Calculated properties

Fe4TeSe3 (Amm2), at 300 K | r2SCAN+rVV10 | median heat-carrier speed in the least thermally conductive direction 1.2 km/s | median τ of heat-carrying phonons along the direction of lowest κ 62 ps
BaAs$_2$O$_6$ (P6$_3$/mcm), at 600 K | DFT (r2SCAN) | median speed of heat-carrying phonons along the highest-κ direction 2.5 km/s | median relaxation time of heat-carrying phonons along the highest-κ direction 4.8 ps